First-principles data

When BaMg2Cu (space group Cmcm, orthorhombic) is calculated with Meep, on r2SCAN, the contrast of the mask's dense lines is 95.9 % and the mask's difference in best focus between two pitches is 20.3 nm.
We ran r2SCAN+rVV10 on the (102) surface of Cs2In7Sb (space group P-4m2) and found that its surface energy is 0.53 J/m2.
We ran r2SCAN on Hf4C3O (space group R-3m, rhombohedral) and found that its bulk modulus is 228 GPa.
We ran G₀W₀@PBEsol on TiMn2B4 (space group Immm, orthorhombic) and found that its lifetime of electrons at 2 eV by G0W0 from PBEsol is 5.2 fs, its inelastic mean free path of electrons at 2 eV by G0W0 from PBEsol is 1.4 nm, its inelastic mean free path of electrons at 5 eV by G0W0 from PBEsol is 0.5 nm, its lifetime of holes at 2 eV by G0W0 from PBEsol is 4.4 fs, its inelastic mean free path of holes at 2 eV by G0W0 from PBEsol is 1.2 nm and its ratio of majority to minority electrons' paths at 2 eV by G0W0 from PBEsol is 2.9.
When Sc2Ge2O7 (space group Fd-3m) is calculated with r2SCAN, the volume is 10.1 Å³/atom.
We ran r2SCAN+U on Zn2CoTeO6 (space group C2/c, monoclinic) and found that its formation energy is -1.48 eV/atom.
We ran PBEsol, with HSE06's band energies on SrSn3S4 (space group Pm, monoclinic) and found that its acoustic phonons' share of the holes' resistance, to the nearest 5% is 10 %, its momentum relaxation time of holes is 18 fs, its hole mobility from full matrix elements, along the best axis is 110 cm²/(V s), its size of the Seebeck coefficient with 10¹⁸ holes per cm³, by that model is 430 μV/K, its holes' density-of-states mass on HSE06's bands is 0.78 mₑ and its weighted hole mobility, the mobility times the density-of-states mass to the power 3/2 is 55 cm²/(V s).
We ran r2SCAN+U on copper(II) monofluorophosphate (space group P-1, triclinic) and found that its largest atomic moment is 0.77 μB, its magnetisation is 0.00 T and its lead of parallel spins over the best other order is -5 meV per magnetic atom.